Calculated properties

wurtzite GaN (space group P63mc, hexagonal), Pt_{Ga} center, charge -1, spin 1, about C3v symmetry, nucleus: Ga with 4 N at 1.93 to 1.95 Å, 6.38 Å from the atom with the most spin, mean of 6 alike / r2SCAN on HSE06 geometries (remark: the isotropic part lacks core polarization; in a test radical the isotropic part was over 25% off the all-electron value) / isotropic hf interaction constant a of ⁶⁹Ga 4.12 MHz / ⁶⁹Ga anisotropic hyperfine parameter b (A∥ = a + 2b) 0.31 MHz
zinc-blende GaP, Ga_{P} center, charge -1, spin 1/2, about Cs symmetry, nucleus: Ga with 1 Ga at 2.35 Å and 3 P at 2.37 to 2.38 Å, 2.35 Å from the atom with the most spin / PBEsol on HSE06 geometries (remark: the isotropic part lacks core polarization) / isotropic hf interaction constant a of ⁶⁹Ga -48.0 MHz / ⁶⁹Ga anisotropic hyperfine parameter b (A∥ = a + 2b) 0.17 MHz
monoclinic Ga2O3, Ca_{Ga}–N_{O} complex, charge +3, spin 1/2, on the O site with 3 Ga at a mean 1.91 Å and the Ga site with 6 O at a mean 2.00 Å, about C1 symmetry, nucleus: Ga with 3 O at 1.78 to 1.79 Å and 1 N at 2.24 Å, 2.24 Å from the atom with the most spin / DD-PBE0 on HSE06 geometries (remark: the isotropic part lacks core polarization) / isotropic hf interaction constant a of ⁶⁹Ga -26.9 MHz / ⁶⁹Ga anisotropic hyperfine parameter b (A∥ = a + 2b) 3.19 MHz
α-Al2O3 (space group R-3c), Ga on Al's site next to Y on Al's site, charge +1, spin 1/2, about C1 symmetry, nucleus: Ga with 5 O at 1.84 to 2.10 Å, part of the defect, 2.44 Å from the atom with the most spin / HSE06 (remark: the isotropic part lacks core polarization) / isotropic hf interaction constant a of ⁶⁹Ga -45.8 MHz / ⁶⁹Ga anisotropic hyperfine parameter b (A∥ = a + 2b) 1.05 MHz
4H-SiC (space group P63mc), Ga on Si's site next to Si on C's site, 4H polytype, charge 0, spin 1/2, on the hexagonal site of Si and the quasi-cubic site of C, about Cs symmetry, nucleus: Ga with 3 C at 1.95 to 1.96 Å and 1 Si at 2.29 Å, part of the defect, 2.29 Å from the atom with the most spin / DD-PBE0 on HSE06 geometries (remark: the isotropic part lacks core polarization) / isotropic hf interaction constant a of ⁶⁹Ga -56.0 MHz / ⁶⁹Ga anisotropic hyperfine parameter b (A∥ = a + 2b) 72.1 MHz
zinc-blende GaAs (space group F-43m), Ti on Ga's site, charge 0, spin 1/2, about D2d symmetry, nucleus: Ga with 4 As at 2.45 to 2.46 Å, 4.04 Å from the atom with the most spin, mean of 8 alike / DD-PBE0 on HSE06 geometries (remark: the isotropic part lacks core polarization) / isotropic hf interaction constant a of ⁶⁹Ga 71.6 MHz / ⁶⁹Ga anisotropic hyperfine parameter b (A∥ = a + 2b) 1.82 MHz
wurtzite AlN, Ga_{Al}–Li_{Al} complex, charge -1, spin 1/2, about Cs symmetry, nucleus: Ga with 4 N at 1.92 to 1.97 Å, part of the defect, 1.93 Å from the atom with the most spin / PBEsol on HSE06 geometries (remark: the isotropic part lacks core polarization) / isotropic hf interaction constant a of ⁶⁹Ga -68.1 MHz / ⁶⁹Ga anisotropic hyperfine parameter b (A∥ = a + 2b) -1.32 MHz
c-In2O3, Ga_{In}–F_{i} complex, charge 0, spin 1/2, on the In site with 6 O at a mean 2.18 Å, about C1 symmetry, nucleus: Ga with 6 O at 1.93 to 2.12 Å, part of the defect, 1.95 Å from the atom with the most spin / PBEsol on HSE06 geometries (remark: the isotropic part lacks core polarization) / isotropic hf interaction constant a of ⁶⁹Ga -84.1 MHz / ⁶⁹Ga anisotropic hyperfine parameter b (A∥ = a + 2b) -0.66 MHz